Computed values

Compound & Symmetry & System & Method & Density of states within about 0.2 eV of the Fermi energy [states/eV per atom] & Fermi velocity averaged over the Fermi surface [10⁵ m/s] & Energy relative to the unstrained structure [meV atom⁻¹] & avg. in-plane stress (+ = tension) [GPa] \\
\hline
ScAgCuIn & F$\bar{4}$3m & +2% biaxial strain in the (001) plane & r2SCAN+SOC & 0.361 & 6.134 & 3.576 & 1.586 \\